First-principles data

Crystal, Symmetry, Case, Theory, Remark, Result
BaSn2Ge2, "I4/mmm, tetragonal", "neutral vacancy on the barium sublattice, periodic cell with 25 atoms", r²SCAN, -, density of states within about 0.4 eV of the Fermi level 0.393 states/eV per atom
Ru7Rh5, "P-6m2, hexagonal", "gold-on-rhodium substitution (next to 9 Rh and 3 Ru), dopant: Au, 20%", M11-L, -, density of states within about 0.4 eV of the Fermi level 1.082 states/eV per atom
B2 NiAl, Pm-3m, "Cr substituting for Ni, 25% Cr", OFR2, "doubtful: the average over energy may be far from the value at the Fermi level itself, and can even change the other way", density of states within about 0.4 eV of the Fermi level 0.624 states/eV per atom
Pt2Te3, R-3m, "Ga substituting for Pt (next to 6 Te), 25% Ga", DFT-LDA, -, density of states within about 0.4 eV of the Fermi level 0.456 states/eV per atom
Sr2Pt3AgSn4, "P-4m2, tetragonal", "palladium-on-platinum substitution (4-fold site), 1 out of 12", r2SCAN+rVV10, -, density of states within about 0.4 eV of the Fermi level 0.426 states/eV per atom
VW5N6, "P-6m2, hexagonal", "neutral vacancy on the nitrogen sublattice (site 1 of 3), periodic cell with 48 atoms", r2SCAN+SOC, -, density of states within about 0.4 eV of the Fermi level 0.442 states/eV per atom
L12 Ni3Ge, Pm-3m, "As substituting for Ge, 25% As", GGA-PBEsol, "doubtful: the average over energy may be far from the value at the Fermi level itself, and can even change the other way", density of states within about 0.4 eV of the Fermi level 0.615 states/eV per atom
filled skutterudite LaOs4As12, -, "neutral vacancy on the arsenic sublattice, periodic cell with 34 atoms", r²SCAN, -, density of states within about 0.4 eV of the Fermi level 0.174 states/eV per atom
Mo4Fe3, "Cmmm, orthorhombic", -, HSE, -, density of states within about 0.4 eV of the Fermi level 0.621 states/eV per atom; largest spin moment on one atom 2.922 μB
ZnIn4Ga5, "P1, triclinic", "germanium-on-gallium substitution (site 2 of 5), 1 out of 15", HSE, -, density of states within about 0.4 eV of the Fermi level 0.348 states/eV per atom
YSc3Cu4, "P4/mmm, tetragonal", "neutral vacancy on the scandium sublattice (site 3 of 3), periodic cell with 32 atoms", r²SCAN, -, density of states within about 0.4 eV of the Fermi level 0.754 states/eV per atom
Ru2B3, "P63/mmc, hexagonal", "palladium-on-ruthenium substitution, dopant: Pd, 6.25%", HISS, -, density of states within about 0.4 eV of the Fermi level 0.127 states/eV per atom
TiPt9Cu2, P4/mmm, "neutral Pt vacancy (site 3 of 4), 48-atom cell", r2SCAN+SOC, -, density of states within about 0.4 eV of the Fermi level 0.834 states/eV per atom
ordered AlP0.5As0.5, "P-6m2, hexagonal", "sulfur-on-arsenic substitution, 1 out of 9", HSE, doubtful, density of states within about 0.4 eV of the Fermi level 0.067 states/eV per atom
Ta2W3C5, Cm, "Mo substituting for W (site 2 of 2), 1 in 9", rev-vdW-DF2, -, density of states within about 0.4 eV of the Fermi level 0.504 states/eV per atom
CaLa2SnN, "P2/m, monoclinic", "sulfur-on-nitrogen substitution, 1 out of 6", r²SCAN, -, density of states within about 0.4 eV of the Fermi level 0.539 states/eV per atom